Calculated properties

formula & symmetry & functional & K$_0$ [GPa] \\
\hline
tetragonal K$_4$Nb$_3$O$_{10}$ & I4/mmm, no. 139 & r²SCAN & 114 \\